First-principles data

C20Sb3O2F5 (P1) was studied in r2SCAN+rVV10, where its D_calc equals 3.07 g/cm3, its energy above the convex hull of competing phases equals 41 meV/atom and its cohesive energy Ec equals 6.44 eV atom⁻¹.
Within r2SCAN meta-GGA, ScMnGa (P-62m) is found to have a D_calc of 5.26 g/cm3, a cohesive energy Ec of 3.86 eV atom⁻¹ and a DOS(EF) of 0.515 per eV per atom.
Within DFT (PBE), manganese fluorotitanate (R-3) is found to have a D_calc of 2.86 g/cm3, an energy above the convex hull of competing phases of -67 meV/atom and a cohesive energy Ec of 5.06 eV atom⁻¹. In the lab, MnTiF6 (VF3 type, R-3c) shows a density of 3.09 g/cm³ (powder, X-ray density).
Within r2SCAN+U, NiSn(BO3)2 (R-3) is found to have a D_calc of 5.17 g/cm3 and an energy above the convex hull of competing phases of -30 meV/atom.
BiInTe3 (R3m) was studied in r2SCAN+rVV10, where its D_calc equals 7.08 g/cm3, its energy above the convex hull of competing phases equals 20 meV/atom and its cohesive energy Ec equals 2.86 eV atom⁻¹.
Rb3MnF7 (P4/mbm) was studied in r2SCAN+U, where its D_calc equals 3.93 g/cm3 and its energy above the convex hull of competing phases equals -1 meV/atom.
HgPt(CN)2 (Aem2) was studied in r2SCAN+rVV10, where its D_calc equals 6.34 g/cm3, its energy above the convex hull of competing phases equals 280 meV/atom and its cohesive energy Ec equals 5.08 eV atom⁻¹.
LiVCl3 (P63/mmc) was studied in DFT (PBE), where its D_calc equals 1.90 g/cm3, its energy above the convex hull of competing phases equals 88 meV/atom and its cohesive energy Ec equals 3.65 eV atom⁻¹.
Co2Ge3S3 (R-3) was studied in DFT (PBE), where its D_calc equals 5.42 g/cm3, its energy above the convex hull of competing phases equals 76 meV/atom, its cohesive energy Ec equals 4.16 eV atom⁻¹ and its DOS(EF) equals 0.112 per eV per atom. Measurements on Co2Ge3S3 (R3) find a density of 5.54 g/cm³ (directly measured density).
Within r2SCAN+rVV10, Li3TlMgTe3 (Pmm2) (no spin) is found to have a D_calc of 4.77 g/cm3 and a cohesive energy Ec of 2.99 eV atom⁻¹.
Nb4H5 (P-43m) was studied in r2SCAN meta-GGA, where its D_calc equals 7.04 g/cm3, its energy above the convex hull of competing phases equals 108 meV/atom, its cohesive energy Ec equals 4.33 eV atom⁻¹ and its DOS(EF) equals 0.53 per eV per atom.
Within r2SCAN meta-GGA, CeZn3Al6 (P-6m2) is found to have a D_calc of 4.64 g/cm3, a cohesive energy Ec of 3.15 eV atom⁻¹ and a DOS(EF) of 0.54 per eV per atom.
Within r2SCAN+U, Rb2AgCrCl6 (P-3m1) is found to have a D_calc of 3.20 g/cm3 and an energy above the convex hull of competing phases of 9 meV/atom.
Within r2SCAN+U, Ba3Ni2NbO9 (Cm) is found to have a D_calc of 6.21 g/cm3 and an energy above the convex hull of competing phases of 37 meV/atom.
Within r2SCAN+U, Cr2O3F (Pmn21) is found to have a D_calc of 4.74 g/cm3 and a DOS(EF) of 0.187 per eV per atom.
Within r2SCAN meta-GGA, Na2HgPb (F-43m) is found to have a D_calc of 7.54 g/cm3, an energy above the convex hull of competing phases of 18 meV/atom, a cohesive energy Ec of 1.61 eV atom⁻¹ and a DOS(EF) of 0.14 per eV per atom.
SrRh3B2 (P6/mmm) was studied in r2SCAN meta-GGA, where its D_calc equals 8.58 g/cm3, its energy above the convex hull of competing phases equals -2 meV/atom, its cohesive energy Ec equals 5.69 eV atom⁻¹ and its DOS(EF) equals 0.21 per eV per atom.
NaMnH3 (C2/m) was studied in r2SCAN meta-GGA, where its D_calc equals 2.57 g/cm3, its energy above the convex hull of competing phases equals 27 meV/atom and its cohesive energy Ec equals 2.41 eV atom⁻¹.
KSb5O12 (Cm) was studied in r2SCAN meta-GGA, where its D_calc equals 5.10 g/cm3, its energy above the convex hull of competing phases equals 113 meV/atom and its cohesive energy Ec equals 4.11 eV atom⁻¹.
TlUO3 (Fd-3m) was studied in r2SCAN meta-GGA, where its D_calc equals 8.85 g/cm3, its energy above the convex hull of competing phases equals 14 meV/atom, its cohesive energy Ec equals 5.97 eV atom⁻¹ and its DOS(EF) equals 0.24 per eV per atom.
sodium ozonide (Imm2) was studied in r2SCAN meta-GGA, where its D_calc equals 2.26 g/cm3, its energy above the convex hull of competing phases equals 32 meV/atom and its cohesive energy Ec equals 3.02 eV atom⁻¹.
Within DFT (PBE), RbTlO2 (R-3m) is found to have a D_calc of 7.61 g/cm3, an energy above the convex hull of competing phases of -41 meV/atom and a cohesive energy Ec of 3.20 eV atom⁻¹.
AuSbF8 (P-1) was studied in r2SCAN+D4, where its D_calc equals 5.22 g/cm3.
Within r2SCAN+U+rVV10, molybdenum dichloride (C2/m) is found to have a D_calc of 3.83 g/cm3 and an energy above the convex hull of competing phases of 140 meV/atom. In the lab, MoCl2 (Cmce) shows a density of 3.714 g/cm³ (given as specific gravity).